Calculated properties

When Ga₃Al₃TeSe₂S₃ in #157 (-1% isotropic strain within the (0001) plane) is calculated with r2SCAN+D3(BJ), the volume per atom is 23.9 A^3/atom.
We ran HSE06 hybrid DFT on MgHf3O4 in Pm-3m (on the lattice of MgHf3N4) (remark: without LO-TO splitting) and found that its highest-frequency Γ mode without LO–TO splitting is 417 cm^-1.
When Na2SrPbCl6 in R3 (+3.38% shear strain between [11-20] and [1-100]) is calculated with DD-RSH-CAM+SOC, the calculated E_g^dir is 6.351 eV.
When Ga₂Al₂N₃As in #156 (at 5 GPa) is calculated with MS2, the density of states within about 0.2 eV of the Fermi energy is 0.133 states/eV per atom.
When SeOF₂ in #1 is calculated with AFQMC, the cohesive energy of the solid is 3.111 eV per atom.
When Ti₅V₃ in #123 is calculated with GGA-PBEsol (remark: without LO-TO splitting), the highest-frequency Γ mode without LO–TO splitting is 241 cm^-1.
When MnCo in Pm-3m (+3.6% biaxial strain in the (110) plane) is calculated with GGA-PBEsol, the density of states within about 0.2 eV of the Fermi energy is 0.916 states/eV per atom, the average Fermi velocity is 3.039 10⁵ m/s, the DOS spin polarization near E_F is 82.75 %, the largest atomic spin magnetic moment is 2.788 Bohr magnetons, the strain energy per atom is 34.74 meV/atom and the average of the two in-plane principal stresses (tension taken as positive) is 12.85 GPa.
We ran GGA-PBEsol on AgAuCuSbSe4 in I-4 and found that its bulk elastic modulus is 63 GPa.
When ScGaN₂ in #166 (+2% axial strain along [0001] at fixed cross-section) is calculated with WC, the strain energy per atom is 5.566 meV/atom and the uniaxial normal stress (compression negative) is 8.412 GPa.
When Ba₂LaRuO₆ in #148 (+1.5% isotropic strain within the (0001) plane) is calculated with GGA-PBEsol (remark: not the ground state), the lowest optical-branch frequency at the BZ center (negative for an imaginary mode) is 75.70 cm^-1.
We ran GGA-PBEsol on Zn2HfO4 in Cmmm (remark: doubtful: two programs disagree under PBEsol; without LO-TO splitting) and found that its highest-frequency Γ mode without LO–TO splitting is 678 cm^-1.
When CuBSSe in #9 is calculated with HSE06 hybrid DFT, the electron effective mass m* is 0.39 mₑ.
When MnZrF₆ in #148 is calculated with HSE06 hybrid DFT, the largest atomic spin magnetic moment is 4.662 Bohr magnetons.
We ran r2SCAN meta-GGA on MgIr₂Ga in #123 (-1.5% isotropic strain within the (100) plane) and found that its lowest optical-branch frequency at the BZ center (negative for an imaginary mode) is 89.69 cm^-1.
We ran HSE06 hybrid DFT on MgNb₂Ni₃ in #123 and found that its calculated band-gap energy is 0.00 eV.
When Pb4SSe2Te in P2/m (+1.6% biaxial strain in the (001) plane) is calculated with mBJ, the calculated band-gap energy is 0.72 eV.